adsorbate-free Cu(111), surface Cu atom (bonded to 9 Cu, and to In of the adsorbate; level with the adsorbate-free surface's top heavy atom; one of 2 alike) beside reacted InI3 (split into In (on Cu) and 3 × I (on Cu)), adsorbed at an areal density of 1.14/nm²
functional: RPBE ΔSCF on r2SCAN+rVV10 geometries
remark: its lab check passed, but had no case like this; other products may be lower
E_B(Cu 2p3/2) (E_F = 0, calibrated to one experimental line): 932.81 eV
Cu 2p3/2 CLS relative to the substrate component: 0.00 eV

bare Cu2O(111), surface Cu atom (bonded to 2 H and O, and to Si of the adsorbate; 0.3 Å below the adsorbate-free surface's top heavy atom) beside reacted SiH3(NiPr2) (split into C6H16NSi (on Cu and O) and H (on Cu)), coverage 0.81 per nm²
functional: PBEsol ΔSCF on r2SCAN+rVV10 geometries
remark: its lab check passed, but had no case like this; another termination may be more stable; the surface is metastable, as it has a lower form; includes a rearrangement of the slab; its calibration, in a metal, may not carry over; other products may be lower; less sure for a transition metal in a compound
Cu 2p3/2 binding energy (referenced to the vacuum level of the adsorbate-free surface, calibrated to one measured line): 938.10 eV

adsorbate-free W(110), Cu atom (in C5H7CuO2; bonded to 2 O, and to 2 W of the surface) of the adsorbed product of the step Cu(acac)2 → Cu(acac)* + acac*, adsorbed at an areal density of 0.88/nm²
functional: PBEsol ΔSCF on r2SCAN+rVV10 geometries
remark: its lab check passed, but had no case like this; its calibration, in a metal, may not carry over; the product may have lower forms; less sure for a transition metal in a compound
E_B(Cu 2p3/2) (E_F = 0, calibrated to one experimental line): 932.52 eV